First-principles data

Calculations on Ta substituting for Ca in CaCu2Zn3 (No. 191) (1 of 6 replaced) with PBEsol yield a density of states within about 0.4 eV of the Fermi energy of 0.425 states/eV per atom. With HSE06, we obtain for MnCuGa(11-20) (No. 194) (film 8.2 angstroms in thickness) a net magnetization of 1.37 Bohr magnetons per atom. With PBEsol, we obtain for a (110) film of Ti2TaMo3 (film thickness ~9 Å) an electron work function of 4.62 eV. Calculations on CoNi2Zn(10-10) (No. 166) (film 4.3 angstroms in thickness) with HSE06 yield a net magnetization of 0.90 Bohr magnetons per atom. Calculations on CrNi5 (No. 38) with PBEsol (remark: doubtful) yield a net magnetization of 0.15 Bohr magnetons per atom. With GAM, we obtain for Ru substituting for Ti in L12 TiAl3 (11.1% Ru substitution) a density of states within about 0.4 eV of the Fermi energy of 0.557 states/eV per atom. With LDA, we obtain for 4Hc-TaSe2 (No. 186) a density of states within about 0.4 eV of the Fermi energy of 0.680 states/eV per atom. With r²SCAN+rVV10, we obtain for Lu substituting for Sc (next to 1 In, 12 Ni and 3 Sc) in Sc3Ni8In (No. 156) (11.1% Lu substitution) a density of states within about 0.4 eV of the Fermi energy of 0.796 states/eV per atom. Calculations on Al substituting for Sn in URuSn (P31m) (1 in 9) with r2SCAN yield a density of states within about 0.4 eV of the Fermi energy of 1.040 states/eV per atom, a spin polarization near the Fermi level of 40.12 %, a net spin magnetic moment per cell of 17.46 μ_B and a highest spin moment of any atom of 2.076 μ_B. With LDA, we obtain for TaTe2 (R3m) (remark: doubtful: it includes the strain energy of another functional's geometry) a formation energy from the elements of -0.33 eV atom⁻¹. Calculations on a sheet of BiSbSeTe2 (No. 166) (3-layer stack) with r²SCAN+D3(BJ) (remark: doubtful) yield a harmonic mean of the directional hole effective masses of 1.449 m0. With vdW-DF3-opt2, we obtain for a (100) film of RbCaSb (thickness of about 11 Å, with substitution of the outermost Ca by Ba) an EA of 2.25 eV.